Computed values

Task: estimate the r2SCAN+rVV10 result for TiCl4 adsorbed on a full inhibitor layer of butanethiol (bound by BuSH + OH* → C4H9S* + H2O; 2.7 per nm²), less one molecule per cell, on amorphous TiO₂ with 4.1 OH/nm² (in-plane cell area 1.46 nm²) (remark: one patch of a glass that a learned potential made).
Answer: shortest titanium–sulfur distance, from the molecule to an inhibitor 2.63 Å, shortest Cl–Ti distance between the molecule and the surface (Cl in the molecule, Ti in the surface) 2.50 Å, shortest Ti–O distance between the molecule and the surface (Ti in the molecule, O in the surface) 2.08 Å, height of the precursor's Ti relative to the undisturbed layer's topmost non-H atom -1.5 Å and Bader charge of the adsorbate -0.15 e